First-principles data

Q: What does spin-polarized r²SCAN+rVV10 on geometries relaxed without spin give for a shorted metal-ferroelectric-metal structure of Pca2_1 HfO2(001) with Ti-terminated TiN(111) as top and bottom electrodes (8 cation planes thick, rock-salt TiN strained to fit the film, abrupt single-domain model, polarization counted from cubic fluorite, with 1/2 O removed and 1/2 N added for each outermost cation at its top interface, at the top electrode) (remark: the same calculation in r2SCAN+rVV10 missed its lab check; a band edge is near the Fermi level in r2SCAN+rVV10, so carriers may spill into the film; electrons in the film probably pin an interface's barrier; includes any change in the interface's bonding)?
A: The n-type SBH difference between polarization states (away from minus toward the electrode) is 1.29 eV.

Task: estimate the RPBE result for in-plane diffusion of H in the Σ3 (112)/[1-10] symmetric tilt GB of BCC Mo (remark: the same calculation in r2SCAN missed its lab check).
Answer: relative energy of substitutional H, referenced to the most stable H state there 2.01 eV and E(H_i) − E(most stable H state there) 0.00 eV

Q: What does PBEsol ΔSCF on r²SCAN+rVV10 geometries give for a C atom (in C4F5; bonded to 2 F and C) of reacted hexafluorobutadiene (split into C4F5 (on Mg and O) and F (on Mg)) on bare MgO(100) (coverage 0.71 per nm²) (remark: its lab check passed, but had no case like this; other products may be lower; less sure, as electrons probably drifted into a level that the hole pulls down)?
A: The binding energy E_b of the carbon 1s level with respect to the vacuum level of the surface without adsorbates (calibrated to one measured line) is 294.25 eV.

Task: estimate the harmonic transition-state theory on optB88-vdW//rev-vdW-DF2 result for MoO2Cl2* dissociation into MoO2Cl* and Cl* on Si-terminated Mo3Si(110) with 14.8 preadsorbed H atoms per nm² (in-plane cell area 1.35 nm²) (remark: the same calculation in rev-vdW-DF2 missed its lab check on clean surfaces' barriers; the layer rearranges into a higher form than its reference, and a lower one may exist; may be too fast, as any rise to the separated fragments isn't counted).
Answer: log10(s_r) at 300 °C, with s_r the reactive sticking coefficient without blocking by the layer 0.0